Formula & Space group & System & Functional & Remark & Result \\
\hline
amorphous SiO₂ with an areal fluorine density of 4.1 atoms/nm² & - & etch step (*O)SiF3 + ClF3(g) → *OClF2 + SiF4(g) (ClF3 breaking the last Si-O back bond; once the site has reacted with 1 HF), at the Si that starts bonded to F at 1.56, F at 1.57, F at 1.57 and O at 1.61 Å, whose 1.61 Å bond breaks, 1.45 nm² cell & r²SCAN+rVV10 & not checked against measurements; a better way to the gas may need less; one patch of a glass that a learned potential made; one site of one small amorphous model; other bonds change too; the surface is metastable, as it has a lower form & desorption energy of the gas-phase product 0.41 eV \\
Σ17 (530)[001] symmetric tilt grain boundary in rock-salt TiN & - & - & DFT-r2SCAN & not checked against measurements & interfacial energy of the grain boundary 2.169 J/m²; interface excess volume per area 0.52 Å \\
gas-phase abstraction pathway from SiH₂Cl₂ + NH₂ to SiHCl₂ + NH₃ & - & - & CCSD(T)//ωB97X-D3(BJ) & - & H(products) − H(reactants) at 298 K -60.3 kJ/mol \\
reactant complex of the gas-phase reaction Hf(CH3)2Cp2 + Si(OH)2(OSiH3)2 → Hf(OSi(OH)(OSiH3)2)(CH3)2Cp + CpH & - & singlet; second reactant: a molecular model of a geminal silanol; surface modeled: silica & PBE0-D3(BJ)//ωB97X-D3(BJ) & not checked against measurements & enthalpy minus the summed enthalpies of the isolated reactants, all at 298 K -29.4 kJ/mol \\
amorphous oxide of Ga and Zn in the atomic ratio 2:1 & - & Ga atom (bonded to 4 O; 3.72 Å from the defect) at an O vacancy (charge 0; the missing O was bonded to 1 Ga and 2 Zn; nearest metals Zn at 1.3 Å, Ga at 1.8 Å, Zn at 2.8 Å, Ga at 3.0 Å and Zn at 3.1 Å) & HSE06 on r²SCAN geometries & such values missed their lab check; a learned potential made the glass; includes a lasting rearrangement of the glass & NQCC C_Q for Ga-71 22.0 MHz \\
amorphous Al2O3 with 7.2 OH per nm² & - & reaction MoCl5 → MoCl4* + Cl* at a full inhibitor layer of iodoethane (bound by EtI + H* → C2H5* + HI; 4.5 per nm²), less one molecule per cell,, 1.11 nm² cell, gas at 10 Pa & transition-state theory on optB88-vdW//r²SCAN+rVV10 & not checked against measurements; a higher saddle may lie on the way; a product has no bond to the surface, and might desorb; a surface atom is drawn up, over an unknown barrier; an unconfirmed saddle; one patch of a glass that a learned potential made; other bonds change too; the product can fall back, so it assumes a further step that takes 1 s; the slab has a lower form; with estimated vibrations & log10 of the net rate per site in s⁻¹ at 250 °C, ignoring competing reactions 1.9; log10 of the net rate per site in s⁻¹ at 400 °C, ignoring competing reactions -0.9; log10 of the net rate per site in s⁻¹ at 550 °C, ignoring competing reactions -3.2 \\
aqueous cleavage of the Ga-O bond of Ga(OH)2(H2O)-OZn(OH)(H2O)2 (a cluster model of an oxide of In, Ga, Zn or Sn, such as IGZO or ITO) by HF2⁻ & - & 3 further explicit waters, etchant at 1 mol/L, a path on which the metal first binds the new group & PBE0-D3(BJ)/SMD//B3LYP-D4 & this method missed its lab check; includes the metal's uptake of water; the metal may hold too few waters; forms with a further bridge, which can be much lower, were left out & free energy of the pre-reaction complex with respect to the isolated reactants at 25 °C -18.7 kJ/mol; Gibbs free energy change at 25 °C from the separated reactants to transition state 1 (Ga-F bond-forming step) 3.2 kJ/mol; relative Gibbs energy ΔG of the intermediate (bond uncleaved, incoming non-water group bound to the metal, 25 °C, separated reactants as zero) -18.0 kJ/mol; relative free energy of TS2 at 25 °C (Ga-O cleavage, separated reactants taken as zero) 5.8 kJ/mol; G(product complex) − G(separated reactants) at 25 °C -13.1 kJ/mol \\
gas-phase dissociation SiMe3(NHMe) → SiMe2(NHMe) + CH3 & - & - & r²SCAN-D4//ωB97X-D3(BJ) & not checked against measurements & energy required to break the bond at T = 0 K 3.54 eV \\
aqueous cleavage of the Si-N bond of Si(NHSiH3)2F-NHSiH3 (a cluster model of silicon nitride) by H2O2 (keeping its O-O bond) & - & 3 further explicit waters, etchant at 1 mol/L, associative path & ωB97M-V/SMD//B3LYP-D4 & this method missed its lab check; the change with temperature is unreliable; ωB97M-V's Si-N barriers are far below those from measured etch rates & Gibbs energy of activation at 80 °C taken as the largest increase from the reactants or any preceding minimum 83.4 kJ/mol; decadic logarithm of the Eyring–Polanyi rate per bond in s⁻¹ at 80 °C with etchant at 1 mol dm⁻³ 0.5 \\
B1-MgO/B1-CaO (001) superlattice & - & 3 and 1 cation planes in turn, stress-free, space group P4/mmm, pseudocubic axes a ≤ b & DFT-PBEsol & not checked against measurements & unit-cell edge length a 4.412 Å; unit-cell dimension b 4.412 Å; lattice parameter c 4.346 Å; V_f.u. 21.15 Å3 \\
otherwise H-covered 4H-SiC(000-1) & - & reaction BH2* → BH* + H* (decomposition of an adsorbed fragment; the group's H moves to a surface C atom that is two bonds from its site) at two neighbouring top atoms (C-BH2 and bare C), 0.98 nm² cell & ωB97M-V//r²SCAN+rVV10 with a CCSD(T) cluster correction & not checked against measurements & energy of reaction -0.07 eV \\
nitrogen incorporated in place of oxygen in the amorphous InGaZnO₄ network & - & at an O site originally bonded to Ga at 1.89 Å, Zn at 1.95 Å, In at 2.12 Å, Fermi level at the conduction band minimum, against ½N2 and ½O2 & DFT-r2SCAN & a learned potential made the glass; not checked against measurements, and a related check on crystals missed; one site in one model & E_f (q = -1) 4.10 eV \\
polar orthorhombic (Pca21) HfO2 with Si on 6.25% of the cation sites & - & (111) film at 0% biaxial strain, one quasi-random Hf30Si2O64 cell, lowest unconstrained path found for polarization reversal in 32 formula units & DFT-r2SCAN & not checked against measurements & energy barrier for polarization reversal 16.8 meV per formula unit \\
Rh(110) with one Rh atom 4.0 Å below the surface replaced by Ag & - & - & rev-vdW-DF2 & this method missed its lab check on pure metals & ΔE_sub (Ag from Ag(s), Rh to Rh(s)) 1.05 eV; impurity segregation energy, E(this site) − E(same site type 5.2 Å deep) -0.05 eV \\
monoclinic HfO2 & P21/c & P on O's site, on the O site with 4 Hf neighbours at a mean 2.20 Å, net spin 0 μB at charge +3 and 1 μB at charge +2, in a metastable form at charge +2 & DFT-r2SCAN & it has rearranged away from the named sites; one charge is never the lowest (negative U); this method missed its lab check & trap level E_t − E_v (+3/+2) 3.66 eV; trap depth E_c − E_t (+3/+2) 0.92 eV \\
orthorhombic TiSi₂ & Fddd, #70 & Bᵢ, under 1 bar each of B2H6 and H2, if no compound forms & DFT-r2SCAN & not checked against measurements & base-10 logarithm of the solid solubility of boron at 100 °C in atoms per matrix atom -2.4 \\